Computed values

## clean Mo(110), reaction MoO2Cl2 → MoO2Cl2* (between the inhibitors) at a full inhibitor layer of butylamine (bound by BuNH2 → C4H10N* + ½ H2; 5.9 per nm²), lateral cell area: 1.54 nm²
optB88-vdW//r2SCAN+rVV10 results
remark: not checked against measurements; the inhibitors move aside, over an unknown barrier
reaction energy (from the separated reactants to the adsorbed products): -2.26 eV

## bare W(110), reaction B2H6 → H* + B2H5* (dissociative adsorption), 1.13 nm² cell
rev-vdW-DF2//r2SCAN+rVV10 results
remark: not checked against measurements; other bonds change too
reaction energy (from the separated reactants to the product): -2.02 eV

## clean Ru(0001), reaction PhCOOH → C7H5O2* + H* (by O-H scission; PhCOOH = benzoic acid), lateral cell area: 1.01 nm²
RPBE//r2SCAN+rVV10 results
remark: not checked against measurements
reaction energy (from the separated reactants to the adsorbed products): -0.96 eV

## SiH₂F₂* ⟶ SiHF₂* + H* dissociation on the mixed Ru/Si-terminated (110) facet of RuSi (CsCl type)
optB88-vdW//rev-vdW-DF2 results
remark: not checked against measurements
reaction energy (each species adsorbed separately): 0.01 eV

## the reaction Al(CH3)* + H* → Al* + CH4* on Rh(211)
r2SCAN+rVV10//rev-vdW-DF2 results
remark: this method puts whole depositions too far uphill; the slab's lower magnetic state isn't used
reaction energy (each species adsorbed separately): 0.24 eV

## H-covered Si₀.₂₅Ge₀.₇₅(001), 2×1 reconstructed, reaction H* + H* → H2(g) (recombinative desorption) at the two atoms of one dimer (Si-H and Si-H), 2.51 nm² slab cell
HSE06-D3(BJ)//r2SCAN+rVV10 results
remark: not checked against measurements; one random arrangement of the alloy
reaction energy (to the separated products): 2.13 eV
reaction energy (to the adsorbed products, before desorption): 2.06 eV
desorption energy of the gaseous product: 0.07 eV

## a-SiO₂ (4.1 OH/nm²), reaction O-H* + Hf(OiPr)4 → O-Hf(OiPr)3* + iPrOH (Hf(OiPr)4 = tetraisopropoxohafnium) at a full inhibitor layer of bis(dimethylamino)dimethylsilane (bound by SiMe2(NMe2)2 + H* → SiC4H12N* + C2H7N; 2.1 per nm²), lateral cell area: 1.45 nm²
optB88-vdW//r2SCAN+rVV10 results
remark: not checked against measurements; one patch of a glass that a learned potential made; the slab has a lower form
reaction energy (from the separated reactants to the adsorbed products): -1.20 eV

## splitting of CHCC* into CH* + C2* on the mixed cobalt/silicon-terminated CoSi(100) surface
RPBE//rev-vdW-DF2 results
remark: not checked against measurements
reaction energy (each species adsorbed separately): 0.55 eV